r²SCAN run on CaF6NiSr in Aea2, No. 41 finished: largest spin moment on one atom = 1.770 μB